Calculated properties

Formula & Space group & Functional & Compression modulus [GPa] \\
\hline
iron(II) chromate (FeCrO$_4$) & I4$_1$md, tetragonal & r2SCAN+U & 219 \\
Sr3Co2Ni4P6 & Immm & DFT-r2SCAN & 84 \\
BaSn$_2$ & P$\bar{3}$m1, trigonal & DFT-r2SCAN & 37 \\
Fe$_4$NiPt$_2$Ga & I4/mmm, tetragonal & DFT-r2SCAN & 197 \\
Ta$_2$VNi$_6$Ga$_3$ & I4/mmm, tetragonal & DFT-r2SCAN & 211 \\
Fe$_7$B$_3$ & P6$_3$mc, hexagonal & DFT-PBEsol & 242 \\
NaV$_3$O$_6$ & P6$_3$/m, hexagonal & DFT-r2SCAN & 173 \\
TiNbMn$_3$Fe & P6$_3$mc, hexagonal & DFT-r2SCAN & 132 \\